DFT results

r²SCAN on PBEsol geometries run on TaN (P-6m2), randomly placed O atoms on N sites, 2.9 per 100 lattice sites, or 6% of the N sites finished: approximate Ta share of the projected DOS at the Fermi level = 100 %, approximate N share of the projected DOS at the Fermi level = 0.0 %, approximate O share of the projected DOS at the Fermi level = 0.0 %